We ran DFT-r2SCAN on Ni2RuIn6Te in Fmm2 and found that its atomic volume is 20.1 Å^3/atom.